Crystal  Symmetry  System  Functional  Remark  Result
2H-molybdenum ditelluride  P63/mmc, No. 194  potassium-for-molybdenum substitution (K(Mo))  r²SCAN+rVV10 with HSE06 band edges  -  zero-phonon energy for hole capture at a centre of charge -2 0.73 eV; Franck–Condon shift for hole capture at charge -2 0.07 eV; FWHM at 300 K of the luminescence from hole capture by a centre of charge -2 0.14 eV
lead zirconate  Pbam, No. 55  rhenium-for-lead substitution (Re(Pb)), Wyckoff position 4h, coordinated by 8 O at 2.73 Å on average  HSE06 hybrid DFT  -  zero-phonon line for electron capture in charge state +4 2.04 eV; reorganisation energy λ for electron capture by a centre of charge +4 1.23 eV; vertical emission energy for radiative electron capture by the +4 state 0.81 eV; PL FWHM (300 K, electron capture, initial charge +4) 0.76 eV
stibnite antimony trisulfide  Pnma, No. 62  gold-for-antimony substitution (Au(Sb)), 4c Wyckoff site, 6 S neighbors, mean distance 2.84 Å  DD-RSH-CAM  a charge may not be stable  zero-phonon line for electron capture in charge state -1 1.10 eV; reorganisation energy λ for electron capture by a centre of charge -1 0.63 eV; mean phonon energy Eph for capture of an electron by the -1 charge state 18 meV; S (Huang–Rhys, lower bound) for e⁻ capture at q = -1 34.8; classical NMP barrier (e⁻ capture, initial charge state -1) 0.08 eV; vertical emission energy for radiative electron capture by the -1 state 0.46 eV
Ga7AlAs8  F-43m, No. 216  ruthenium-for-gallium substitution (Ru(Ga)), ordered compound, not a random alloy, Wyckoff site 4a, 4 × As at d_avg = 2.46 Å  HSE06 hybrid DFT  -  zero-phonon line for electron capture in charge state +1 0.80 eV
YAG (YAG)  -  copper-for-yttrium substitution (Cu(Y))  HSE06 hybrid DFT  this method missed its lab check on levels  zero-phonon energy for hole capture at a centre of charge -2 4.01 eV; Franck–Condon shift for hole capture at charge -2 1.30 eV; mean energy of the phonons coupled to hole capture by a centre of charge -2 56 meV; S (Huang–Rhys, lower bound) for h⁺ capture at q = -2 23.2; classical NMP hole-capture barrier (initial charge state -2) 1.41 eV; emission peak energy for radiative hole capture in charge state -2 2.71 eV
monoclinic gallium oxide  -  cobalt-for-gallium substitution (Co(Ga)), Wyckoff letter i, multiplicity 4, bonded to 6 O, mean bond length 2.00 Å  HSE06 hybrid DFT  this method missed its lab check on levels  zero-phonon line for electron capture in charge state +1 3.26 eV; reorganisation energy λ for electron capture by a centre of charge +1 0.71 eV; mean phonon energy Eph for capture of an electron by the +1 charge state 81 meV; S (Huang–Rhys, lower bound) for e⁻ capture at q = +1 8.7; classical NMP barrier (e⁻ capture, initial charge state +1) 2.30 eV; vertical emission energy for radiative electron capture by the +1 state 2.55 eV
C-type scandium oxide  -  palladium-for-scandium substitution (Pd(Sc)), Wyckoff 8a site, 6-fold coordinated by O, mean neighbour distance 2.12 Å  r²SCAN with HSE06 band edges  -  zero-phonon line for electron capture in charge state 0 2.87 eV; reorganisation energy λ for electron capture by a centre of charge 0 1.25 eV; mean phonon energy Eph for capture of an electron by the 0 charge state 66 meV; S (Huang–Rhys, lower bound) for e⁻ capture at q = 0 18.8; classical NMP barrier (e⁻ capture, initial charge state 0) 0.52 eV; PL FWHM (300 K, electron capture, initial charge 0) 0.73 eV
rutile germanium dioxide  P42/mnm, No. 136  scandium-for-germanium substitution (Sc(Ge))  HSE06 hybrid DFT  not checked against measurements  zero-phonon line for electron capture in charge state 0 3.53 eV; reorganisation energy λ for electron capture by a centre of charge 0 1.24 eV; mean phonon energy Eph for capture of an electron by the 0 charge state 63 meV; S (Huang–Rhys, lower bound) for e⁻ capture at q = 0 19.6; classical NMP barrier (e⁻ capture, initial charge state 0) 1.06 eV; vertical emission energy for radiative electron capture by the 0 state 2.29 eV
InAl3As4  P-43m, No. 215  tungsten-for-aluminum substitution (W(Al)), ordered alloy  HSE06 hybrid DFT  -  zero-phonon energy for hole capture at a centre of charge 0 1.14 eV; Franck–Condon shift for hole capture at charge 0 0.18 eV; mean energy of the phonons coupled to hole capture by a centre of charge 0 30 meV; S (Huang–Rhys, lower bound) for h⁺ capture at q = 0 5.9; classical NMP hole-capture barrier (initial charge state 0) 1.34 eV; emission peak energy for radiative hole capture in charge state 0 0.97 eV
InAl7N8  Cm  Ir on In's site, an ordered alloy  r²SCAN with HSE06 band edges  -  zero-phonon energy for hole capture at a centre of charge 0 2.44 eV; Franck–Condon shift for hole capture at charge 0 0.63 eV; mean energy of the phonons coupled to hole capture by a centre of charge 0 78 meV; S (Huang–Rhys, lower bound) for h⁺ capture at q = 0 8.1; classical NMP hole-capture barrier (initial charge state 0) 1.29 eV; FWHM at 300 K of the luminescence from hole capture by a centre of charge 0 0.55 eV
In3AlAs4  P-43m, No. 215  gold-for-indium substitution (Au(In)), ordered alloy  DD-RSH-CAM  -  zero-phonon energy for hole capture at a centre of charge -1 0.58 eV; Franck–Condon shift for hole capture at charge -1 0.10 eV; emission peak energy for radiative hole capture in charge state -1 0.48 eV; FWHM at 300 K of the luminescence from hole capture by a centre of charge -1 0.17 eV
2H-MoSe2  P63/mmc  interstitial Co  DD-RSH-CAM  a lower state may be missing; this method missed its lab check on levels  zero-phonon line for electron capture in charge state +2 0.73 eV; reorganisation energy λ for electron capture by a centre of charge +2 0.06 eV; vertical emission energy for radiative electron capture by the +2 state 0.67 eV; PL FWHM (300 K, electron capture, initial charge +2) 0.13 eV
rhombohedral LaAlO3  R-3c  Li on La's site  r²SCAN with HSE06 band edges + a polaron self-interaction correction  -  zero-phonon line for electron capture in charge state -1 4.34 eV; reorganisation energy λ for electron capture by a centre of charge -1 1.02 eV; mean phonon energy Eph for capture of an electron by the -1 charge state 64 meV; classical NMP barrier (e⁻ capture, initial charge state -1) 2.71 eV; PL FWHM (300 K, electron capture, initial charge -1) 0.65 eV
CuAu-ordered GaAlAs2  -  Br on As's site, an ordered alloy  r²SCAN with HSE06 band edges  a charge may not be stable  zero-phonon energy for hole capture at a centre of charge +1 1.40 eV; Franck–Condon shift for hole capture at charge +1 0.51 eV; mean energy of the phonons coupled to hole capture by a centre of charge +1 20 meV; S (Huang–Rhys, lower bound) for h⁺ capture at q = +1 25.4; classical NMP hole-capture barrier (initial charge state +1) 0.39 eV; FWHM at 300 K of the luminescence from hole capture by a centre of charge +1 0.39 eV
InAl3P4  P-43m, No. 215  potassium-for-indium substitution (K(In)), ordered alloy  r²SCAN with HSE06 band edges + a polaron self-interaction correction  a charge may not be stable  zero-phonon line for electron capture in charge state -1 0.88 eV; reorganisation energy λ for electron capture by a centre of charge -1 0.21 eV; mean phonon energy Eph for capture of an electron by the -1 charge state 37 meV; classical NMP barrier (e⁻ capture, initial charge state -1) 0.52 eV; PL FWHM (300 K, electron capture, initial charge -1) 0.27 eV
MgAl2O4 spinel  Fd-3m  Er on Mg's site  r²SCAN with HSE06 band edges + a polaron self-interaction correction  this method missed its lab check on levels  zero-phonon energy for hole capture at a centre of charge 0 6.88 eV; Franck–Condon shift for hole capture at charge 0 1.38 eV; mean energy of the phonons coupled to hole capture by a centre of charge 0 74 meV; S (Huang–Rhys, lower bound) for h⁺ capture at q = 0 18.6; classical NMP hole-capture barrier (initial charge state 0) 5.50 eV; FWHM at 300 K of the luminescence from hole capture by a centre of charge 0 0.80 eV
Al7BN8  Cm, No. 8  iron-for-boron substitution (Fe(B)), ordered alloy  r²SCAN with HSE06 band edges  this method missed its lab check on levels  zero-phonon energy for hole capture at a centre of charge -1 3.24 eV; Franck–Condon shift for hole capture at charge -1 0.66 eV; mean energy of the phonons coupled to hole capture by a centre of charge -1 84 meV; S (Huang–Rhys, lower bound) for h⁺ capture at q = -1 7.9; classical NMP hole-capture barrier (initial charge state -1) 2.52 eV; FWHM at 300 K of the luminescence from hole capture by a centre of charge -1 0.57 eV
zircon-type hafnium silicate  -  erbium-for-silicon substitution (Er(Si))  r²SCAN with HSE06 band edges + a polaron self-interaction correction  this method missed its lab check on levels  zero-phonon line for electron capture in charge state 0 5.17 eV; reorganisation energy λ for electron capture by a centre of charge 0 1.52 eV; mean phonon energy Eph for capture of an electron by the 0 charge state 84 meV; classical NMP barrier (e⁻ capture, initial charge state 0) 2.20 eV; PL FWHM (300 K, electron capture, initial charge 0) 0.87 eV
MgZnSe2  P-4m2, No. 115  chromium-for-magnesium substitution (Cr(Mg)), ordered alloy  HSE06 hybrid DFT  this method missed its lab check on levels  zero-phonon line for electron capture in charge state +1 2.19 eV; reorganisation energy λ for electron capture by a centre of charge +1 0.44 eV; mean phonon energy Eph for capture of an electron by the +1 charge state 25 meV; S (Huang–Rhys, lower bound) for e⁻ capture at q = +1 17.4; classical NMP barrier (e⁻ capture, initial charge state +1) 1.73 eV; vertical emission energy for radiative electron capture by the +1 state 1.75 eV
MgZnO2  Pmc21  interstitial N, an ordered alloy  HSE06 hybrid DFT  a lower state may be missing; this method missed its lab check on levels  zero-phonon energy for hole capture at a centre of charge 0 2.39 eV; Franck–Condon shift for hole capture at charge 0 1.24 eV; mean energy of the phonons coupled to hole capture by a centre of charge 0 98 meV; S (Huang–Rhys, lower bound) for h⁺ capture at q = 0 12.7; classical NMP hole-capture barrier (initial charge state 0) 0.27 eV; emission peak energy for radiative hole capture in charge state 0 1.15 eV
Ga3AlP4  P-43m, No. 215  zirconium-for-gallium substitution (Zr(Ga)), ordered alloy  DD-RSH-CAM  this method missed its lab check on levels  zero-phonon energy for hole capture at a centre of charge 0 1.51 eV; Franck–Condon shift for hole capture at charge 0 0.11 eV; emission peak energy for radiative hole capture in charge state 0 1.40 eV; FWHM at 300 K of the luminescence from hole capture by a centre of charge 0 0.18 eV
zinc-blende gallium phosphide  F-43m, No. 216  iodine-for-phosphorus substitution (I(P))  HSE06 hybrid DFT  a charge may not be stable  zero-phonon energy for hole capture at a centre of charge +1 1.75 eV; Franck–Condon shift for hole capture at charge +1 0.40 eV; mean energy of the phonons coupled to hole capture by a centre of charge +1 21 meV; S (Huang–Rhys, lower bound) for h⁺ capture at q = +1 19.0; classical NMP hole-capture barrier (initial charge state +1) 1.15 eV; emission peak energy for radiative hole capture in charge state +1 1.35 eV
YAl3N4  Cm, No. 8  platinum-for-yttrium substitution (Pt(Y)), ordered alloy  r²SCAN with HSE06 band edges  -  zero-phonon line for electron capture in charge state +1 2.15 eV; reorganisation energy λ for electron capture by a centre of charge +1 0.74 eV; mean phonon energy Eph for capture of an electron by the +1 charge state 61 meV; classical NMP barrier (e⁻ capture, initial charge state +1) 0.68 eV; PL FWHM (300 K, electron capture, initial charge +1) 0.55 eV
silicon carbodiimide nitride  Aea2, No. 41  gadolinium-for-carbon substitution (Gd(C))  HSE06 hybrid DFT  not checked against measurements  zero-phonon line for electron capture in charge state 0 3.25 eV; reorganisation energy λ for electron capture by a centre of charge 0 1.62 eV; vertical emission energy for radiative electron capture by the 0 state 1.64 eV; PL FWHM (300 K, electron capture, initial charge 0) 0.81 eV
Al8SbAs7  F-43m, No. 216  tin-for-arsenic substitution (Sn(As)), ordered alloy, 24g Wyckoff site, 4-fold Al coordination, average bond length 2.47 Å  HSE06 hybrid DFT  not checked against measurements  zero-phonon line for electron capture in charge state 0 0.91 eV; reorganisation energy λ for electron capture by a centre of charge 0 0.29 eV; mean phonon energy Eph for capture of an electron by the 0 charge state 36 meV; S (Huang–Rhys, lower bound) for e⁻ capture at q = 0 8.1; classical NMP barrier (e⁻ capture, initial charge state 0) 0.33 eV; vertical emission energy for radiative electron capture by the 0 state 0.62 eV
MgZn3Se4  P-43m, No. 215  hafnium-for-zinc substitution (Hf(Zn)), ordered alloy  r²SCAN with HSE06 band edges  -  zero-phonon energy for hole capture at a centre of charge +1 1.86 eV; Franck–Condon shift for hole capture at charge +1 0.29 eV; mean energy of the phonons coupled to hole capture by a centre of charge +1 26 meV; S (Huang–Rhys, lower bound) for h⁺ capture at q = +1 11.2; classical NMP hole-capture barrier (initial charge state +1) 2.17 eV; FWHM at 300 K of the luminescence from hole capture by a centre of charge +1 0.30 eV
wurtzite BeO  P63mc  Re on Be's site  DD-RSH-CAM  -  zero-phonon energy for hole capture at a centre of charge 0 6.71 eV; Franck–Condon shift for hole capture at charge 0 1.31 eV; mean energy of the phonons coupled to hole capture by a centre of charge 0 104 meV; S (Huang–Rhys, lower bound) for h⁺ capture at q = 0 12.6; classical NMP hole-capture barrier (initial charge state 0) 5.55 eV; emission peak energy for radiative hole capture in charge state 0 5.40 eV
zinc-blende BP  F-43m  Gd on B's site  DD-RSH-CAM  not converged with the cell's size  zero-phonon line for electron capture in charge state +1 1.56 eV; reorganisation energy λ for electron capture by a centre of charge +1 0.13 eV; mean phonon energy Eph for capture of an electron by the +1 charge state 51 meV; S (Huang–Rhys, lower bound) for e⁻ capture at q = +1 2.6; classical NMP barrier (e⁻ capture, initial charge state +1) 3.91 eV; vertical emission energy for radiative electron capture by the +1 state 1.43 eV
GaAl7N8  Cm, No. 8  rhenium-for-gallium substitution (Re(Ga)), ordered alloy  DD-RSH-CAM  -  zero-phonon line for electron capture in charge state +2 3.17 eV; reorganisation energy λ for electron capture by a centre of charge +2 0.76 eV; mean phonon energy Eph for capture of an electron by the +2 charge state 89 meV; S (Huang–Rhys, lower bound) for e⁻ capture at q = +2 8.5; classical NMP barrier (e⁻ capture, initial charge state +2) 1.93 eV; vertical emission energy for radiative electron capture by the +2 state 2.41 eV
BN  F-43m  Pb on B's site  DD-RSH-CAM  not converged with the cell's size; this method missed its lab check on levels  zero-phonon energy for hole capture at a centre of charge 0 5.48 eV; Franck–Condon shift for hole capture at charge 0 0.60 eV; mean energy of the phonons coupled to hole capture by a centre of charge 0 135 meV; S (Huang–Rhys, lower bound) for h⁺ capture at q = 0 4.5; classical NMP hole-capture barrier (initial charge state 0) 9.94 eV; emission peak energy for radiative hole capture in charge state 0 4.88 eV
InAlP2  P-4m2, No. 115  interstitial arsenic atom (As(i))  r²SCAN with HSE06 band edges  a lower state may be missing  zero-phonon line for electron capture in charge state +1 1.19 eV
HfZrO4  P-1  Fe on Hf's site, an ordered alloy  DD-RSH-CAM  this method missed its lab check on levels  zero-phonon energy for hole capture at a centre of charge -2 4.46 eV; Franck–Condon shift for hole capture at charge -2 1.07 eV; mean energy of the phonons coupled to hole capture by a centre of charge -2 73 meV; S (Huang–Rhys, lower bound) for h⁺ capture at q = -2 14.6; classical NMP hole-capture barrier (initial charge state -2) 2.70 eV; emission peak energy for radiative hole capture in charge state -2 3.39 eV